Crystal & Symmetry & Case & Method & a [angstrom] & Lattice constant b [angstrom] & Lattice constant c [angstrom] & Crystal density [g/cm³] & Mean nearest-neighbour distance [angstrom] & Shortest O–neighbor distance in the first coordination shell [angstrom] & lab value \\
\hline
carbon dioxide (CO$_2$) & C2 & (001) biaxial strain, ε = -2% & r²SCAN & 5.913 & 9.767 & 4.016 & 2.745 & 1.376 & 1.363 & unstrained CO2 (cubic, Pa-3): density = 1.56 g/cm³ (194 K) \\